monoclinic Al₇BN₈(023) (Cm, No. 8) / r2SCAN+rVV10 / surface energy γ: 2.4 J/m²